DFT results

nickeline (NiAs) [P6<sub>3</sub>/mmc] / r2SCAN + Boltzmann transport (remark: this method missed its lab check; the lattice has imaginary phonons at 295 K in one or more functionals) / ρ<sub>ph</sub> along the a axis at 673 K 34.3 uOhm cm / electrical resistivity due to phonon scattering at 673 K, current along c 35.2 uOhm cm / orientationally averaged phonon-limited resistivity at 673 K 34.6 uOhm cm
Au<sub>3</sub>Zr [Pmmn], with lattice parameters ordered a < b / r2SCAN with spin–orbit coupling + Boltzmann transport (remark: the same calculation in r2SCAN missed its lab check) / ρ<sub>ph</sub> along the a axis at 673 K 91.0 uOhm cm / b-axis phonon-limited resistivity at 673 K 57.5 uOhm cm / electrical resistivity due to phonon scattering at 673 K, current along c 110 uOhm cm / orientationally averaged phonon-limited resistivity at 673 K 80.1 uOhm cm
D022 Al3Hf [I4/mmm], D022 structure / RPBE + Boltzmann transport (remark: the same calculation in r2SCAN missed its lab check) / ρ<sub>ph</sub> along the a axis at 673 K 25.4 uOhm cm / electrical resistivity due to phonon scattering at 673 K, current along c 27.5 uOhm cm / orientationally averaged phonon-limited resistivity at 673 K 26.1 uOhm cm
Rh<sub>2</sub>YSi<sub>2</sub> [I4/mmm] / r2SCAN with spin–orbit coupling + Boltzmann transport (remark: the same calculation in r2SCAN missed its lab check) / ρ<sub>ph</sub> along the a axis at 673 K 58.3 uOhm cm / electrical resistivity due to phonon scattering at 673 K, current along c 27.9 uOhm cm / orientationally averaged phonon-limited resistivity at 673 K 42.8 uOhm cm